Calculated properties

Boltzmann equation in the hybrid HSE06, with Be's mass set to 65.4 gives ZnBeO2 (space group I-42d) (temperature: 300, mass of: Be, mass: 65.4) a share of the lattice thermal conductivity that is tunnelling between modes at 300 K by the Boltzmann equation in HSE06, with one element's mass changed of 2.00 %, a share of the heat-carrying phonons' scattering that is by four-phonon collisions at 300 K by the Boltzmann equation in HSE06, with one element's mass changed of 4.0 %, a free path beyond which half of the heat is carried at 300 K by the Boltzmann equation in HSE06, with one element's mass changed of 131.8 nm, a lattice thermal conductivity along a at 300 K by the Boltzmann equation in HSE06, with one element's mass changed of 31.01 W/(m K), a lattice thermal conductivity along b at 300 K by the Boltzmann equation in HSE06, with one element's mass changed of 31.01 W/(m K) and a lattice thermal conductivity along c at 300 K by the Boltzmann equation in HSE06, with one element's mass changed of 25.55 W/(m K).